{"compound": "LaV2Si2C", "space_group": "P4/mmm", "method": "r2SCAN meta-GGA", "largest atomic magnetic moment [μB]": 0.68, "magnetic polarization J [T]": 0.21, "absolute spin polarisation at the Fermi level [%]": 0.0, "energetic preference for ferromagnetism over the lowest-lying alternative ordering [meV per magnetic atom]": 15}
{"compound": "CdVF6", "space_group": "R-3", "method": "r²SCAN+U", "remark": "the magnetic order is undecided", "largest atomic magnetic moment [μB]": 0.79, "magnetic polarization J [T]": 0.11, "energetic preference for ferromagnetism over the lowest-lying alternative ordering [meV per magnetic atom]": 0.0}